First-principles data

MgLi2SnTe4 (I-4), at 1 GPa / DFT-HSE06 / atomic volume: 31.7 Å³ per atom
rhombohedral Cd2Zn3Se3Te2 (R3m), +0.5% biaxial strain in the (11-20) plane / Stillinger-Weber (force field) / lowest zone-centre optic mode frequency (negative when imaginary): 34.37 1/cm